Calculated properties

crystal; space group; system; method; remark; result
Si(100)-(2×1) with H-Si-Si-H surface dimers (one H per dimer atom); -; SiHCl3 adsorbed, 1.18 nm² supercell; transition-state theory on HSE06-D3(BJ)//r2SCAN+rVV10; not checked against measurements; "150 °C rate constant for desorption as the intact molecule, as log10(k/s⁻¹) 11.8; 250 °C rate constant for desorption as the intact molecule, as log10(k/s⁻¹) 12.6; 350 °C rate constant for desorption as the intact molecule, as log10(k/s⁻¹) 13.1"
gaseous Hf(EtCp)(NMe2)3; -; name: tris(dimethylamido)(ethylcyclopentadienyl)hafnium; ωB97M-V//ωB97X-D3(BJ); -; energy of the relaxed cation relative to the cation at the neutral geometry -0.45 eV
appearance of Cl⁺ from gaseous SiHCl₂Br under electron impact (co-products: SiHClBr + 2 e⁻); -; -; PBE0-D3(BJ)//ωB97X-D3(BJ); not checked against measurements; 0 K thermochemical threshold energy 17.53 eV
bare NiSi(010), in the setting Pnma, whose b is the shortest axis; -; "surface Ni atom (bonded to 5 Si, and to I of the adsorbate; level with the adsorbate-free surface's top heavy atom) beside reacted SiH2I2 (split into SiH2 (on Ni and Si), I (on Ni) and I (on Si)), coverage 0.89 per nm²"; RPBE ΔSCF on r2SCAN+rVV10 geometries; "its lab check passed, but had no case like this; the thin slab distorts; the surface is metastable, as it has a lower form; its calibration, in a metal, may not carry over; other products may be lower"; Ni 2p3/2 XPS peak position on a Fermi-referenced binding-energy scale calibrated with one measured line 852.66 eV
hexagonal wurtzite Al₀.₆₇Sc₀.₃₃N having Be on 12.5% of its cation sites and compensating vacancies on 4.17% of its N sites; -; fully relaxed, single Al₂₆Sc₁₆Be₆N₄₆ SQS; DFT-r2SCAN; -; "low-frequency dielectric constant for E ⊥ c, clamped cell 9.82; static dielectric tensor component ε_33 at fixed strain 15.33"
wurtzite Al₀.₇₅Sc₀.₂₅N doped with 16.7% Ga on the cation sites; -; (0001) film, biaxial strain ε = -1%, one Al₂₈Sc₁₂Ga₈N₄₈ quasirandom cell, no domain walls; DFT (LDA); not checked against measurements; "piezoelectric coefficient e33 1.88 C/m2; piezoelectric coefficient e31 -0.75 C/m2; piezoelectric coefficient e15 -0.38 C/m2; thin-film piezoelectric stress constant e31,f (clamped) -1.69 C/m2"
gaseous CH2OH; -; name: hydroxymethyl radical; PBE0-D3(BJ)//ωB97X-D3(BJ); -; adiabatic ionization energy 7.65 eV
the gas-phase dissociative electron attachment e⁻ + SiPh(OMe) → SiPh⁻ + OCH3; -; -; PBE0-D3(BJ)//ωB97X-D3(BJ); not checked against measurements; 0 K thermochemical threshold energy 3.10 eV
single Ni atom on freestanding 1H-MoSe₂ monolayer with two adjacent Se column vacancies (four Se atoms missing); -; -; rev-vdW-DF2 on r2SCAN+rVV10 geometries; the same calculation in r2SCAN+rVV10 missed its lab check; "maximum binding energy over all sites, relative to the free atom (positive = bound) 4.64 eV; transition-state energy for penetration relative to the free atom -4.31 eV; most favourable site energy, adatom on the perfect sheet taken as zero -1.63 eV; energy at the top of the pass-through path measured from the adatom state on the pristine monolayer -1.30 eV"
SiH₃Cl* dissociation to SiH₂Cl* + H* at the (110) surface of tungsten; -; -; rev-vdW-DF2; "this method missed its lab check; it probably has a faster way to split"; "activation energy from the adsorbed reactant 0.02 eV; E_TS − E(gas-phase reactant) -2.72 eV"
indium antimonide; F-43m, no. 216; Be_In at the ISF on the (111) plane, charge state -1; PBEsol on rescaled r2SCAN geometries (VASP); "not checked against measurements; uncertain by about 0.005 eV from the potential step across the fault"; "dopant segregation energy at the site closest to the fault plane, taken from the side of the polar fault with the lower dopant energy, negative values meaning segregation is favored 0.053 eV; dopant segregation energy at the most favorable site near the fault, taken from the side of the polar fault with the lower dopant energy, negative values meaning segregation is favored 0.016 eV"
gallium arsenide; -; Cu_{Ga}, ground-state configuration in each charge state; DFT-HSE06; -; "trace of the relaxation volume tensor for q = -2, E_F at the VBM -3.4 Å³; charge-state -2 relaxation volume, Fermi level pinned to the conduction band edge -40.9 Å³; biaxial strain coefficient of the formation energy ((001) plane, tensile strain positive) in charge state -2, Fermi energy at the valence-band maximum 17 meV/%; dE_f/dε (uniaxial stress ∥ [110], tensile ε > 0, q = -2, E_F = E_VBM) 9 meV/%"